First-principles data

ωB97M-V//ωB97X-D3(BJ) predicts that the unimolecular decomposition of the free SnH₂Br₂ cation to Br + SnH₂Br⁺ (remark: not checked against measurements) has a dissociation energy D_0 of 1.03 eV.